First-principles data

Cr$_{5}$Te$_{6}$ (space group R$\bar{3}$) by r2SCAN -> volume 24.7 Å³ per atom
KBaScWO$_{6}$ (space group F$\bar{4}$3m) by r2SCAN -> formation energy -3.01 eV per atom
Ba$_{8}$Zr$_{3}$Ta$_{4}$O$_{24}$ (space group I4/mmm) by r2SCAN -> volume 14.7 Å³ per atom
Rb$_{2}$Co$_{3}$Ni$_{6}$In$_{6}$Sn$_{5}$ (space group R$\bar{3}$m) by r2SCAN+rVV10 -> volume 20.4 Å³ per atom